PaPtGe (P-6m2) by r²SCAN => net moment 0.00 μB per atom
EuYON (P4/nmm) by r²SCAN => net moment 0.00 μB per atom
KSmB4O8 (P21212) by r²SCAN (remark: 4f moments left out) => net moment 0.00 μB per atom
barium lead oxide Ba6Pb2O (P4/mnc) by r2SCAN+rVV10 => net moment 0.00 μB per atom
strontium tin fluoride SrSnF6 (R-3) by r2SCAN+rVV10 => net moment 0.00 μB per atom
NaCrPO4 (I-4) by r2SCAN+U+rVV10 (remark: the magnetic order is undecided) => net moment 0.57 μB per atom
Co6PdPt (Pmma) by r²SCAN => net moment 1.50 μB per atom
Hf2N2S (P-3m1) by HSE06 => net moment 0.00 μB per atom
lanthanum scandium phosphide La2ScP2 (P4/nmm) by r²SCAN => net moment 0.00 μB per atom
EuNi2Sb2 (I4/mmm) by r²SCAN => net moment 0.00 μB per atom
Sr2Fe2O5 (I4/mmm) by r2SCAN+rVV10 => net moment 1.11 μB per atom
potassium cadmium oxide K2CdO2 (Pbcn) by r2SCAN+rVV10 => net moment 0.00 μB per atom
beryllium rhenium nitride BeReN2 (P63mc) by r²SCAN => net moment 0.00 μB per atom
lithium silver fluoride LiAgF4 (C2/m) by r²SCAN => net moment 0.00 μB per atom
KAlSeS (Pna21) by PBE => net moment 0.00 μB per atom
barium rhodium oxide BaRh4O8 (C2/m) by r²SCAN => net moment 0.00 μB per atom
cesium hexabromotungstate(IV) (Fm-3m) by r2SCAN+rVV10 => net moment 0.00 μB per atom
Dy-Rh-Sn compound Dy5Rh6Sn18 (F-43m) by r²SCAN (remark: 4f moments left out) => net moment 0.00 μB per atom
Co-Rh-Pt compound Co2RhPt (P4/mmm) by r²SCAN => net moment 1.36 μB per atom
ZnZr(BO3)2 (R-3) by PBE => net moment 0.00 μB per atom
ZrTa6B4C5 (R3m) by r²SCAN => net moment 0.00 μB per atom
TaIrSi (F-43m) by r2SCAN+rVV10 => net moment 0.00 μB per atom
K5TlP2S (Imm2) by r²SCAN => net moment 0.00 μB per atom
lanthanum(III) fluoride (Fm-3m) by PBE => net moment 0.00 μB per atom